We ran r2SCAN meta-GGA on CaMnZr2N4 (Cmcm) and found that its states at the Fermi level is 0.12 per eV per atom.
We ran r2SCAN meta-GGA on intermetallic Sr3Zn4In2 (C2/m) and found that its states at the Fermi level is 0.52 per eV per atom.
We ran r2SCAN meta-GGA on intermetallic TbRhSn (P-62m) and found that its states at the Fermi level is 0.67 per eV per atom.
We ran r2SCAN meta-GGA on LiAgRhF6 (P-31c) and found that its states at the Fermi level is 0.38 per eV per atom.
When intermetallic IrPt2Zn6 (C2/m) is calculated with r2SCAN meta-GGA, the states at the Fermi level is 0.23 per eV per atom.
When intermetallic Y4Pd12Al (Im-3m) is calculated with r2SCAN meta-GGA, the states at the Fermi level is 0.12 per eV per atom.
We ran r2SCAN meta-GGA on the zirconium sulfide Zr2S (Pnnm) and found that its states at the Fermi level is 0.55 per eV per atom.
We ran r2SCAN meta-GGA on the lanthanum magnesium nickel antimonide La2MgNi4Sb3 (P-4m2) and found that its states at the Fermi level is 0.56 per eV per atom.
When intermetallic MnPt9Al2 (P4/mmm) is calculated with r2SCAN meta-GGA, the states at the Fermi level is 0.77 per eV per atom.
When the lanthanum platinum antimonide La3Pt4Sb4 (Immm) is calculated with r2SCAN meta-GGA, the states at the Fermi level is 0.30 per eV per atom.
We ran r2SCAN meta-GGA on the silver manganese indium sulfide Ag2MnInS4 (I-4) and found that its states at the Fermi level is 0.44 per eV per atom.
When B2 LaAs is calculated with r2SCAN+rVV10, the states at the Fermi level is 0.26 per eV per atom.